Computed values

rev-vdW-DF2 gives solid Hf(C5H5)2(CH6B)2 (CH6B has SMILES [BH3-]C) (molecular crystal, space group Pna21, 4 formula units per primitive cell, hypothetical packing copied from the Zr analogue) an average Hf–C bond length of 2.500 Å, an average Hf–B bond length of 2.558 Å, a shortest B···H contact between neighbouring molecules of 2.66 Å, a smallest intermolecular H–H separation of 2.14 Å and a shortest C···H contact between neighbouring molecules of 2.74 Å.